Computed values

crystal  symmetry  method  result
C8H6MoO3  P2_1/c, monoclinic  r²SCAN+rVV10  ⟨V_Bader⟩(Mo) 13.9 Å³; ⟨V_Bader⟩(H) 6.6 Å³; ⟨V_Bader⟩(C) 11.3 Å³; ⟨V_Bader⟩(O) 19.7 Å³
YAg2InS4  Imma, orthorhombic  r2SCAN  ⟨V_Bader⟩(Ag) 18.9 Å³; ⟨V_Bader⟩(Y) 14.2 Å³; ⟨V_Bader⟩(In) 15.5 Å³; ⟨V_Bader⟩(S) 24.8 Å³
FrCuS  Cmcm  r²SCAN+rVV10  ⟨V_Bader⟩(Fr) 45.8 Å³; ⟨V_Bader⟩(Cu) 19.0 Å³; ⟨V_Bader⟩(S) 35.5 Å³
ordered Hf0.75Zr0.25Pt3  P4/mmm, tetragonal  r2SCAN  ⟨V_Bader⟩(Hf) 11.4 Å³; ⟨V_Bader⟩(Zr) 11.4 Å³; ⟨V_Bader⟩(Pt) 17.7 Å³
zinc(II) selenide (ZnSe)  R3m, rhombohedral  r2SCAN  ⟨V_Bader⟩(Zn) 14.6 Å³; ⟨V_Bader⟩(Se) 30.9 Å³
barium monoferrite (BaFe2S4)  -  r2SCAN  ⟨V_Bader⟩(Ba) 28.1 Å³; ⟨V_Bader⟩(Fe) 11.1 Å³; ⟨V_Bader⟩(S) 27.6 Å³
CuMgScSe3  Cmcm, orthorhombic  r2SCAN  ⟨V_Bader⟩(Cu) 13.4 Å³; ⟨V_Bader⟩(Mg) 6.8 Å³; ⟨V_Bader⟩(Sc) 10.8 Å³; ⟨V_Bader⟩(Se) 30.1 Å³
Rb3Ce3ThSe8  R-3m, rhombohedral  r²SCAN+rVV10  ⟨V_Bader⟩(Rb) 29.5 Å³; ⟨V_Bader⟩(Ce) 21.7 Å³; ⟨V_Bader⟩(Th) 22.2 Å³; ⟨V_Bader⟩(Se) 41.0 Å³
Sr3Pr2UP6  C2/m  r²SCAN+rVV10  ⟨V_Bader⟩(Sr) 19.5 Å³; ⟨V_Bader⟩(Pr) 20.8 Å³; ⟨V_Bader⟩(U) 19.6 Å³; ⟨V_Bader⟩(P) 33.2 Å³
Ca2Ir3O9  Im-3, cubic  r2SCAN  ⟨V_Bader⟩(Ca) 13.4 Å³; ⟨V_Bader⟩(Ir) 11.5 Å³; ⟨V_Bader⟩(O) 13.3 Å³
BaMnO2At  Cmcm, orthorhombic  r²SCAN+U+rVV10  ⟨V_Bader⟩(Ba) 25.9 Å³; ⟨V_Bader⟩(Mn) 11.7 Å³; ⟨V_Bader⟩(O) 16.0 Å³; ⟨V_Bader⟩(At) 52.7 Å³
Ti2Pd3Cu  P4mm, tetragonal  r2SCAN  ⟨V_Bader⟩(Ti) 9.7 Å³; ⟨V_Bader⟩(Pd) 18.4 Å³; ⟨V_Bader⟩(Cu) 13.9 Å³
CsAg2HfF8  C2/m, monoclinic  r2SCAN  ⟨V_Bader⟩(Cs) 36.4 Å³; ⟨V_Bader⟩(Ag) 19.6 Å³; ⟨V_Bader⟩(Hf) 9.8 Å³; ⟨V_Bader⟩(F) 16.7 Å³
Sc4Ag  C2/m, monoclinic  r2SCAN  ⟨V_Bader⟩(Sc) 20.6 Å³; ⟨V_Bader⟩(Ag) 33.2 Å³
NiGeAsO6  P-31c, trigonal  r²SCAN+U  ⟨V_Bader⟩(Ni) 8.7 Å³; ⟨V_Bader⟩(Ge) 6.0 Å³; ⟨V_Bader⟩(As) 5.8 Å³; ⟨V_Bader⟩(O) 11.1 Å³
LaNi2  C2/m, monoclinic  r2SCAN  ⟨V_Bader⟩(La) 22.1 Å³; ⟨V_Bader⟩(Ni) 16.7 Å³
orthorhombic antiperovskite Ba3SiO  -  r²SCAN+rVV10  ⟨V_Bader⟩(Ba) 28.9 Å³; ⟨V_Bader⟩(Si) 49.1 Å³; ⟨V_Bader⟩(O) 16.2 Å³
Y6Ag3Al  P2_1/m, monoclinic  r2SCAN  ⟨V_Bader⟩(Y) 19.7 Å³; ⟨V_Bader⟩(Ag) 34.7 Å³; ⟨V_Bader⟩(Al) 38.1 Å³
La3Pt8Sn  R3m, rhombohedral  r2SCAN  ⟨V_Bader⟩(La) 19.5 Å³; ⟨V_Bader⟩(Pt) 19.9 Å³; ⟨V_Bader⟩(Sn) 20.7 Å³
Ba2Pt7In12  P-6  r2SCAN  ⟨V_Bader⟩(Ba) 25.8 Å³; ⟨V_Bader⟩(Pt) 26.1 Å³; ⟨V_Bader⟩(In) 19.3 Å³
MoCrAl  I4mm, tetragonal  r2SCAN  ⟨V_Bader⟩(Mo) 19.6 Å³; ⟨V_Bader⟩(Cr) 12.9 Å³; ⟨V_Bader⟩(Al) 10.4 Å³
TiMoB4  Immm, orthorhombic  r2SCAN  ⟨V_Bader⟩(Ti) 8.1 Å³; ⟨V_Bader⟩(Mo) 11.9 Å³; ⟨V_Bader⟩(B) 7.9 Å³
CaRh3Sn6  Cmcm, orthorhombic  r2SCAN  ⟨V_Bader⟩(Ca) 16.2 Å³; ⟨V_Bader⟩(Rh) 19.1 Å³; ⟨V_Bader⟩(Sn) 25.3 Å³
Ba2SrAu2  P4/mbm, tetragonal  r2SCAN  ⟨V_Bader⟩(Ba) 31.3 Å³; ⟨V_Bader⟩(Sr) 33.0 Å³; ⟨V_Bader⟩(Au) 42.2 Å³